Formula; Space group; System; Method; Workfunction [eV]
TaNb6Ru7; C2/m; (110) surface, 8.5 Å film; DFT (PBEsol); 4.31